Computed values

Within r²SCAN+rVV10, the sodium iridium fluoride Na2IrF6 (space group P-31m) is found to have a net magnetic moment of 0.1 μB/atom.
Within HSE12, La2DyAg (space group I4/mmm) is found to have a net magnetic moment of 1.4 μB/atom.
Within DFT (r2SCAN), RuKCs2C6N6 (space group Fm-3m) is found to have a net magnetic moment of 0.1 μB/atom.
Within PBEsol+U, the calcium copper oxide CaCuO2 (space group Pmmn) is found to have a net magnetic moment of 0.3 μB/atom.
Cr3MnSe8 (space group R-3m) (-3% biaxial strain in the (0001) plane) was studied in r²SCAN+rVV10, where its net magnetic moment equals 0.8 μB/atom.
the Cu-Co compound CuCo5 (space group Cmmm) (biaxially strained by +2.25% in the (100) plane) was studied in optB88-vdW, where its net magnetic moment equals 1.3 μB/atom.
Within optB88-vdW, MnPtZn2 (space group P4/mmm) (at 2.5 GPa) is found to have a net magnetic moment of 0.9 μB/atom.
Within hybrid DFT (HSE06), the Pd-Co compound Pd6Co (space group C2/m) (at the lattice parameters of Pd6Pt) is found to have a net magnetic moment of 0.6 μB/atom.